First-principles data

- Mo₂N (R3̄m, rhombohedral), under an applied pressure of 2 GPa: HISS (remark: without LO-TO splitting) highest phonon wavenumber at q = 0 (without LO–TO splitting) 693 cm^-1